Simulation summary

| crystal | case | theory | remark | distance of E<sub>F</sub> below the VB edge [eV] | CBM position above E<sub>F</sub> [eV] |
|---|---|---|---|---|---|
| hexagonal GaN (P63mc) with Be substituting for 2.78% of the Ga atoms (1.2×10²¹ cm⁻³) | periodic neutral impurities, r2SCAN lattice of the undoped host, spin-orbit coupling neglected | LAK on r2SCAN geometries | not checked against measurements | 0.149 | 2.860 |